Cs4BeAs2 (R-3m, #166) by r2SCAN0 => calculated smallest direct gap 2.568 eV
CaZnO2 (Cmcm, #63) by r2SCAN meta-GGA => hole mass (harmonic mean over directions) 1.245 m_e